First-principles data

TiNbB₄ (P6/mmm)
functional: PBEsol
magnetic moment: 0.00 μB per atom

LiMg₄GaSi (P4/mmm)
functional: r2SCAN
magnetic moment: 0.00 μB per atom